Computed values

Calculations on TiHf<sub>3</sub>C<sub>2</sub>Se<sub>2</sub> in #156 with r2SCAN yield an electrons per atom (filled shells, Hf 5d) of 3.0, an electrons per atom (filled shells, Ti 3d) of 2.8, a band centre from the Fermi level (filled shells, Ti 3d) of -2.81 eV, an electrons per atom (filled shells, C 2p) of 3.4, a band centre from the Fermi level (filled shells, C 2p) of -3.86 eV and an electrons per atom (filled shells, Se 4p) of 4.5.
Calculations on TiHfGe in #189 with r2SCAN yield an electrons per atom (filled shells, Ge 4p) of 3.2 and a band centre from the Fermi level (filled shells, Ge 4p) of -3.02 eV.
With r2SCAN+U, we obtain for SrCo<sub>2</sub>(PO<sub>4</sub>)<sub>2</sub>·2H<sub>2</sub>O in #12 an electrons per atom (filled shells, O 2p) of 5.1 and a band centre from the valence band top (filled shells, O 2p) of -3.87 eV.
With r2SCAN, we obtain for Ga<sub>2</sub>RhBa<sub>2</sub> in #12 an electrons per atom (filled shells, Ga 4p) of 2.5 and a band centre from the Fermi level (filled shells, Ga 4p) of -1.83 eV.
Calculations on Heusler Pd2TiSn in Fm-3m with r2SCAN yield an electrons per atom (filled shells, Pd 4d) of 9.3, a band centre from the Fermi level (filled shells, Pd 4d) of -3.71 eV, an electrons per atom (filled shells, Ti 3d) of 2.8, a band centre from the Fermi level (filled shells, Ti 3d) of -2.15 eV, an electrons per atom (filled shells, Sn 5s) of 1.3 and a band centre from the Fermi level (filled shells, Sn 5s) of -8.54 eV.
Calculations on C<sub>12</sub>H<sub>13</sub>ClN<sub>2</sub>O<sub>3</sub> in #4 with r2SCAN+rVV10 yield an electrons per atom (filled shells, C 2p) of 2.8, a band centre from the valence band top (filled shells, C 2p) of -4.39 eV, an electrons per atom (filled shells, H 1s) of 0.7, a band centre from the valence band top (filled shells, H 1s) of -4.81 eV, an electrons per atom (filled shells, O 2p) of 4.2 and a band centre from the valence band top (filled shells, O 2p) of -4.69 eV.
With r2SCAN, we obtain for Ba3In2Sn3 in Cmcm an electrons per atom (filled shells, Sn 5s) of 1.6, a band centre from the Fermi level (filled shells, Sn 5s) of -7.11 eV, an electrons per atom (filled shells, Sn 5p) of 3.3 and a band centre from the Fermi level (filled shells, Sn 5p) of -2.02 eV.
With r2SCAN+U, we obtain for LaCrO₃ (lanthanum chromium oxide) in #62 an electrons per atom (filled shells, La 5d) of 1.1, a band centre from the valence band top (filled shells, La 5d) of -3.56 eV, an electrons per atom (filled shells, La 4f) of 0.2, a band centre from the valence band top (filled shells, La 4f) of -2.58 eV, an electrons per atom (filled shells, Cr 3d) of 4.1 and a band centre from the valence band top (filled shells, Cr 3d) of -2.30 eV.
Calculations on SnAu<sub>4</sub>Pd in #12 with r2SCAN yield an electrons per atom (filled shells, Sn 5p) of 2.8 and a band centre from the Fermi level (filled shells, Sn 5p) of -4.47 eV.
Calculations on Rh<sub>3</sub>Er<sub>2</sub>Ge<sub>5</sub> in #15 with r2SCAN yield an electrons per atom (filled shells, Er 5d) of 2.1, a band centre from the Fermi level (filled shells, Er 5d) of -3.06 eV, an electrons per atom (filled shells, Rh 4d) of 8.4, a band centre from the Fermi level (filled shells, Rh 4d) of -3.29 eV, an electrons per atom (filled shells, Ge 4s) of 1.3 and a band centre from the Fermi level (filled shells, Ge 4s) of -9.37 eV.
With r2SCAN, we obtain for BiCu<sub>5</sub>La<sub>12</sub> in #71 an electrons per atom (filled shells, Bi 6s) of 1.7, a band centre from the Fermi level (filled shells, Bi 6s) of -11.00 eV, an electrons per atom (filled shells, Bi 6p) of 3.7 and a band centre from the Fermi level (filled shells, Bi 6p) of -2.62 eV.
Calculations on Ga-1212 GaCu<sub>2</sub>EuSr<sub>2</sub>O<sub>7</sub> with r2SCAN+U yield an electrons per atom (filled shells, Ga 4s) of 0.5, a band centre from the valence band top (filled shells, Ga 4s) of -5.59 eV, an electrons per atom (filled shells, Ga 4p) of 0.8, a band centre from the valence band top (filled shells, Ga 4p) of -3.22 eV, an electrons per atom (filled shells, O 2p) of 5.1 and a band centre from the valence band top (filled shells, O 2p) of -2.43 eV.
Calculations on V<sub>2</sub>Ta<sub>4</sub>Si<sub>5</sub> in #72 with r2SCAN yield an electrons per atom (filled shells, Ta 5d) of 4.3, a band centre from the Fermi level (filled shells, Ta 5d) of -3.08 eV, an electrons per atom (filled shells, V 3d) of 4.1, a band centre from the Fermi level (filled shells, V 3d) of -2.28 eV, an electrons per atom (filled shells, Si 3p) of 2.9 and a band centre from the Fermi level (filled shells, Si 3p) of -4.35 eV.
Calculations on ZnSrBaSe<sub>3</sub> in #62 with r2SCAN+rVV10 yield an electrons per atom (filled shells, Ba 5p) of 6.0, a band centre from the valence band top (filled shells, Ba 5p) of -12.41 eV, an electrons per atom (filled shells, Zn 3d) of 10, a band centre from the valence band top (filled shells, Zn 3d) of -6.34 eV, an electrons per atom (filled shells, Se 4p) of 5.4 and a band centre from the valence band top (filled shells, Se 4p) of -1.61 eV.
With r2SCAN, we obtain for Fe5Ga3Ge2 in Cmcm an electrons per atom (filled shells, Fe 3d) of 6.8, a band centre from the Fermi level (filled shells, Fe 3d) of -2.75 eV, an electrons per atom (filled shells, Ga 4s) of 1.2, a band centre from the Fermi level (filled shells, Ga 4s) of -6.91 eV, an electrons per atom (filled shells, Ga 4p) of 2.3 and a band centre from the Fermi level (filled shells, Ga 4p) of -3.95 eV.
With r2SCAN+rVV10, we obtain for C<sub>22</sub>H<sub>22</sub>Ag<sub>2</sub>N<sub>8</sub>O<sub>6</sub>S<sub>2</sub> in #2 an electrons per atom (filled shells, Ag 4d) of 9.8, a band centre from the valence band top (filled shells, Ag 4d) of -1.89 eV, an electrons per atom (filled shells, C 2p) of 2.8, a band centre from the valence band top (filled shells, C 2p) of -5.04 eV, an electrons per atom (filled shells, O 2p) of 4.9 and a band centre from the valence band top (filled shells, O 2p) of -3.38 eV.
Calculations on Sn<sub>4</sub>PtPdSr<sub>2</sub> in #38 with r2SCAN yield an electrons per atom (filled shells, Sn 5p) of 3.0 and a band centre from the Fermi level (filled shells, Sn 5p) of -2.92 eV.
Calculations on GdHIF in R-3m with r2SCAN+rVV10 yield an electrons per atom (filled shells, Gd 5d) of 1.6, a band centre from the valence band top (filled shells, Gd 5d) of -3.12 eV, an electrons per atom (filled shells, Gd 4f) of 7.1, a band centre from the valence band top (filled shells, Gd 4f) of -4.28 eV, an electrons per atom (filled shells, H 1s) of 1.2 and a band centre from the valence band top (filled shells, H 1s) of -2.27 eV.
Calculations on AcCoIO6 in P312 with r2SCAN yield an electrons per atom (filled shells, Co 3d) of 7.2, a band centre from the valence band top (filled shells, Co 3d) of -2.05 eV, an electrons per atom (filled shells, Ac 6d) of 0.9, a band centre from the valence band top (filled shells, Ac 6d) of -4.78 eV, an electrons per atom (filled shells, Ac 5f) of 0.4 and a band centre from the valence band top (filled shells, Ac 5f) of -4.16 eV.
Calculations on HfYLa<sub>2</sub>P<sub>4</sub> in #10 with r2SCAN yield an electrons per atom (filled shells, La 5d) of 2.1, an electrons per atom (filled shells, La 4f) of 0.2, a band centre from the Fermi level (filled shells, La 4f) of -2.13 eV, an electrons per atom (filled shells, Y 4d) of 2.0, an electrons per atom (filled shells, Hf 5d) of 2.7 and an electrons per atom (filled shells, P 3p) of 3.9.
With r2SCAN, we obtain for monoclinic WZnSr<sub>2</sub>O<sub>6</sub> an electrons per atom (filled shells, Zn 3d) of 9.9, a band centre from the valence band top (filled shells, Zn 3d) of -4.06 eV, an electrons per atom (filled shells, W 5d) of 3.1, a band centre from the valence band top (filled shells, W 5d) of -4.32 eV, an electrons per atom (filled shells, O 2p) of 5.1 and a band centre from the valence band top (filled shells, O 2p) of -2.25 eV.
With r2SCAN, we obtain for InZn<sub>3</sub>Pd<sub>6</sub> in #11 an electrons per atom (filled shells, Pd 4d) of 9.5, a band centre from the Fermi level (filled shells, Pd 4d) of -2.95 eV, an electrons per atom (filled shells, Zn 3d) of 10, a band centre from the Fermi level (filled shells, Zn 3d) of -7.29 eV, an electrons per atom (filled shells, In 5s) of 1.1 and a band centre from the Fermi level (filled shells, In 5s) of -6.24 eV.
Calculations on ScCoCsCl<sub>6</sub> in #5 with r2SCAN+U+rVV10 yield an electrons per atom (filled shells, Cs 5p) of 6.0, a band centre from the valence band top (filled shells, Cs 5p) of -6.23 eV, an electrons per atom (filled shells, Co 3d) of 7.2, a band centre from the valence band top (filled shells, Co 3d) of -2.67 eV, an electrons per atom (filled shells, Sc 3d) of 1.5 and an electrons per atom (filled shells, Cl 3p) of 5.6.
Calculations on Mn<sub>3</sub>KCs<sub>2</sub>Cl<sub>9</sub> in #160 with r2SCAN+U+rVV10 yield an electrons per atom (filled shells, Cs 5p) of 6.0, a band centre from the valence band top (filled shells, Cs 5p) of -6.67 eV, an electrons per atom (filled shells, K 3p) of 6.0, a band centre from the valence band top (filled shells, K 3p) of -12.65 eV, an electrons per atom (filled shells, Mn 3d) of 5.2 and a band centre from the valence band top (filled shells, Mn 3d) of -2.77 eV.